Calculated properties

formula; space group; theory; unscreened plasma frequency [eV]; RMS Fermi velocity [×10⁵ m/s]; λ × ρ0 [×10⁻¹⁶ Ω m²]; minimum plasma frequency [eV]; largest intraband plasma frequency [eV]; resistivity–mean free path product along the best axis [×10⁻¹⁶ Ω m²]
Pd12PtBi3; P4/mmm; r2SCAN; 2.27; 3.24; 32.7; 1.78; 2.48; 27.8